* C3 Nb2 Zr2 [R3m], neutral C(i) defect, 28-atom cell, from the pure elements: vdW-DF3-opt1 (remark: doubtful: it includes the strain energy of another functional's geometry) E_f -2.33 eV
* 1T-PdSe2 [P-3m1]: PBEsol+DMFT largest long-lived d-shell local moment in the paramagnetic state 0.034 μB, highest instantaneous on-site magnetic moment of the d electrons 0.952 μB, quasi-particle mass in units of the bare band mass 1.036